We ran r2SCAN on InZnCdCu3 [R3m, no. 160] and found that its net magnetization is 0.00 μB per atom.

When Ca4B6O13 [I-43m, no. 217] is calculated with r2SCAN, the net magnetization is 0.00 μB per atom.

When anti-bixbyite Be3N2 is calculated with r2SCAN, the net magnetization is 0.00 μB per atom.

We ran r2SCAN on melilite-type ZnCa2Ge2O7 and found that its net magnetization is 0.00 μB per atom.

We ran r2SCAN on K2SnTeO6 [R3] and found that its net magnetization is 0.00 μB per atom.

When LaAuSi [P-6m2] is calculated with r2SCAN+rVV10, the net magnetization is 0.05 μB per atom.

We ran r2SCAN on IrCsGe [Cmcm, no. 63] and found that its net magnetization is 0.00 μB per atom.

When CaAlB3O7 [Cmme] is calculated with r2SCAN, the net magnetization is 0.00 μB per atom.

When SnY2I2 [R-3m, no. 166] is calculated with optB86b-vdW, the net magnetization is 0.00 μB per atom.

We ran r2SCAN+rVV10 on WLaO4Cl [Pnma, no. 62] and found that its net magnetization is 0.00 μB per atom.

When TlPO3 [P2_1, no. 4] is calculated with r2SCAN+rVV10, the net magnetization is 0.00 μB per atom.

We ran r2SCAN on MgNi2GaGe [P3m1] and found that its net magnetization is 0.00 μB per atom.

We ran r2SCAN on AgMg3La2 [P4_332, no. 212] and found that its net magnetization is 0.00 μB per atom.

When Cu8Cs3Se6 [C2/m, no. 12] is calculated with PBE, the net magnetization is 0.00 μB per atom.

We ran r2SCAN+rVV10 on LaPt [Pmma] and found that its net magnetization is 0.00 μB per atom.

We ran r2SCAN on Zr2TlPbN [P3m1] (remark: the magnetic order is undecided) and found that its net magnetization is 0.05 μB per atom.